Simulation summary

With r²SCAN, we obtain for ZrNH (Pnma) a magnetic moment of 0.00 μB per atom.
With r2SCAN+U, we obtain for LuMnO3 (Pnma) a formation energy of -3.00 eV per atom.
With r²SCAN, we obtain for La2GaN3 (Cmc2_1) a volume of 16.6 Å³ per atom.
Calculations on the α-GeSe(001) surface (Pnma) with r2SCAN+D4 yield a surface energy of 0.31 J/m².
Calculations on Mn2GaAlSi2 (P4mm) with r²SCAN yield a density of 6.09 g/cm³, an energy above competing phases of 40 meV/atom and a cohesive energy of 3.94 eV/atom.
With HSE, we obtain for NaGa3N3H (P3m1) a formation energy of -0.43 eV per atom.
Calculations on SmRhS3 (Pnma) with r²SCAN yield a bulk modulus of 103 GPa.
Calculations on CuZn2AlTe4 (I-4) with r²SCAN yield a bulk modulus of 53 GPa.